First-principles data

Crystal  System  Method  Remark  ⁶⁷Zn quadrupole coupling constant (C_Q) [MHz]  EFG asymmetry parameter η
InGaZnO4 (amorphous, low density, 5.24 g/cm³)  Zn atom (bonded to 3 O and 1 H; to 4 O without the defect; 1.72 Å from the defect) at interstitial H (charge -1; as H on metal; nearest metals Zn at 1.6 Å, Zn at 1.7 Å, Ga at 3.0 Å, In at 3.1 Å and Zn at 3.1 Å)  r2SCAN  such values missed their lab check; a learned potential made the glass; usually not the lowest form at this charge; includes a lasting rearrangement of the glass  -16.8  0.42